| Crystal | System | Functional | Remark | Harm. freq. [1/cm] | Harmonic vibrational frequency with the defect's ¹¹B replaced by ¹⁰B [1/cm] |
|---|---|---|---|---|---|
| gallium nitride | As–B defect pair (As_N–B_Ga), charge +1, Cs symmetry, local vibrational mode: the 4th highest of 7, mostly of atoms other than the defect's B, in a phonon gap | r²SCAN | its lab check passed, but had no case like this | 497 | 498 |